According to vdW-DF2, monoclinic Mo2 Re2 S5 Se2 Te1 [Pm, monoclinic] has a density of electronic states g(E) within roughly 0.4 eV on either side of the Fermi level of 0.450 states/eV per atom.
At the MGGAC level, a sheet of trigonal Cd2 H2 O3 [P3̄m1, trigonal] (2 ML) shows an ionization potential (IP) of 4.2 eV.